Computed values

GW (G0W0@r²SCAN) run on Al4GeO8 (C2/m) finished: calculated least direct gap = 7.34 eV, quasiparticle weight at valence top = 0.80, quasiparticle weight at conduction bottom = 0.86, calculated band gap with spin-orbit coupling = 7.28 eV, calculated least direct gap with spin-orbit coupling = 7.34 eV
DFT-HSE06 run on C7H6F2 (P21/c, #14) finished: calculated least direct gap = 5.34 eV, calculated band gap with spin-orbit coupling = 5.31 eV
DFT-HSE06 run on C6H3Br3N2 (Pca21, #29) finished: calculated least direct gap = 4.71 eV, calculated band gap with spin-orbit coupling = 4.68 eV
DFT-HSE06 run on K2CoSnO4 (I-4, #82) finished: calculated least direct gap = 2.78 eV, calculated band gap with spin-orbit coupling = 2.43 eV
DFT-HSE06 run on Fr2Li2CoO4 (P-1) finished: calculated least direct gap = 3.24 eV, calculated band gap with spin-orbit coupling = 3.21 eV
GW (G0W0@r²SCAN) run on anorpiment (As2S3) finished: calculated least direct gap = 3.23 eV, quasiparticle weight at valence top = 0.76, quasiparticle weight at conduction bottom = 0.78, calculated band gap with spin-orbit coupling = 2.98 eV, calculated least direct gap with spin-orbit coupling = 3.22 eV; vs experimental value: As2S3 (amorphous): optical gap 2.32 eV (300 K, liquid quenched); As2S3 (phase not stated): smallest direct gap 2.9 eV (single crystal, optical absorption and reflectivity)
DFT-HSE06 run on LiBaNpF8 (I-4, #82) finished: calculated least direct gap = 3.11 eV
DFT-HSE06 run on AmSF (P4/nmm) finished: calculated least direct gap = 1.34 eV
DFT-r2SCAN run on K4MgF6 (R-3c, #167) finished: calculated least direct gap = 7.01 eV
DFT-HSE06 run on Y2MgZrO6 (P21/c, #14) finished: calculated least direct gap = 6.38 eV, calculated band gap with spin-orbit coupling = 6.11 eV
DFT-HSE06 run on Rb2CoCl5 (P2/m, #10) finished: calculated least direct gap = 1.67 eV
DFT-HSE06 run on Cs2RbUS4 (P2/m, #10) finished: calculated least direct gap = 2.22 eV
DFT-HSE06 run on NaAgAl2S4 (I-42m, #121) finished: calculated least direct gap = 3.30 eV, calculated band gap with spin-orbit coupling = 3.21 eV
DFT-HSE06 run on Ba(NH3)2(BH4)2 (Pnc2, #30) finished: calculated least direct gap = 6.96 eV, calculated band gap with spin-orbit coupling = 6.95 eV
DFT-HSE06 run on C8H9NO2 (P21/c) finished: calculated least direct gap = 3.89 eV, calculated band gap with spin-orbit coupling = 3.83 eV
DFT-HSE06 run on YPtCrO6 (P-31c, #163) finished: calculated least direct gap = 0.85 eV
DFT-HSE06 run on CsHgSbTe3 (Cmc21, #36) finished: calculated least direct gap = 1.04 eV, calculated band gap with spin-orbit coupling = 0.66 eV, calculated least direct gap with spin-orbit coupling = 0.95 eV
DFT-r2SCAN run on ScMnAsO (P4/nmm, #129) finished: calculated least direct gap = 1.07 eV
DFT-HSE06 run on KZnGaBr4 (P21/m) finished: calculated least direct gap = 4.53 eV, calculated band gap with spin-orbit coupling = 4.31 eV
DFT-HSE06 run on RhSbO4 (Cmmm, #65) finished: calculated least direct gap = 1.03 eV, calculated band gap with spin-orbit coupling = 1.11 eV, calculated least direct gap with spin-orbit coupling = 1.11 eV
DFT-HSE06 run on MnPoI6 (P-31m, #162) finished: calculated least direct gap = 2.40 eV, calculated band gap with spin-orbit coupling = 1.14 eV
r²SCAN+rVV10 run on RbLi2AsSe4 (I-42m) finished: calculated least direct gap = 1.27 eV
DFT-HSE06 run on IrBrCl3 (Cc) finished: calculated least direct gap = 0.75 eV
DFT-HSE06 run on CsY(NH2)4 (C2/c, #15) finished: calculated least direct gap = 4.02 eV, calculated band gap with spin-orbit coupling = 3.94 eV
DFT-HSE06 run on TbZnB5O10 (P21/c, #14) (remark: 4f levels left out) finished: calculated least direct gap = 7.36 eV
DFT-HSE06 run on La4Ge3S12 (R3c, #161) finished: calculated least direct gap = 3.08 eV, calculated band gap with spin-orbit coupling = 2.97 eV
DFT-HSE06 run on AuAlTe2 (P1, #1) finished: calculated least direct gap = 1.78 eV, calculated band gap with spin-orbit coupling = 1.56 eV, calculated least direct gap with spin-orbit coupling = 1.67 eV
DFT-HSE06 run on Cs2PdHg2H4 (I4/mmm, #139) finished: calculated least direct gap = 0.86 eV, calculated band gap with spin-orbit coupling = 0.68 eV, calculated least direct gap with spin-orbit coupling = 0.74 eV
r²SCAN+rVV10 run on NaNpSe2 (R-3m, #166) finished: calculated least direct gap = 0.71 eV, calculated band gap with spin-orbit coupling = 0.24 eV
DFT-HSE06 run on Zn2GaCr3Te8 (R-3m, #166) finished: calculated least direct gap = 0.09 eV
DFT-HSE06 run on CaAl2Sb2O7 (R32) finished: calculated least direct gap = 4.65 eV, calculated band gap with spin-orbit coupling = 4.30 eV, calculated least direct gap with spin-orbit coupling = 4.63 eV
DFT-HSE06 run on Cs2Hg2MnCl4 (I4/mmm, #139) finished: calculated least direct gap = 2.47 eV, calculated band gap with spin-orbit coupling = 2.23 eV